{"compound": "AgCuIn", "space_group": "Cm", "method": "DFT (PBEsol)", "formation energy [eV/atom]": 0.02}
{"compound": "tetragonal Hf2PbS6W2", "space_group": "P4/mmm", "method": "rSCAN", "remark": "doubtful: it includes the strain energy of another functional's geometry", "formation energy [eV/atom]": -0.79}
{"compound": "orthorhombic GeSe8SiSn2", "space_group": "Imm2", "method": "DFT (PBE)", "remark": "doubtful: it includes the strain energy of another functional's geometry", "formation energy [eV/atom]": -0.04}
{"compound": "tetragonal Co2Fe3Ni", "space_group": "P4/mmm", "method": "MACE-MPA-0 (machine-learned potential)", "formation energy [eV/atom]": -0.01}